Simulation summary

We ran DFT (r2SCAN) on orthorhombic ZnCrN₂ (Pna2₁, #33) and found that its enthalpy of formation is -0.4 eV/atom. When monoclinic Bi₂ZnO₄ (C2/m, #12) is calculated with hybrid DFT (HSE06), the calculated bandgap is 2.9 eV. We ran DFT (r2SCAN) on tetragonal LaMn₂P₂ (I4/mmm, #139) and found that its B_0 is 79 GPa. When tetragonal Ca₃MgIn₄ (P4/mmm, #123) is calculated with DFT (r2SCAN), the enthalpy of formation is -0.5 eV/atom.